| formula | case | functional | remark | maximum Ir–C bond distance in the adsorbate [Å] |
|---|---|---|---|---|
| Ir(acac)(CO)2 adsorbed on Ir(211) precovered with 1.6 acac per nm² | 1.82 nm² cell, acac: acetylacetonate | rev-vdW-DF2 | the layer rearranges into a higher form than its reference, and a lower one may exist; the layer has a lower arrangement that the search missed; the search may have missed a lower arrangement of the layer | 2.12 |